Simulation summary

HfSe2 [P-3m1], (10-10) facet, 1T polytype, selenium-terminated on both sides, 16.2 Å slab relaxed in a 1×1 cell, cut across a 1.08 Å interplanar gap
functional: r2SCAN+rVV10
remark: may be a surface state
ionization energy from the highest occupied level: 6.35 eV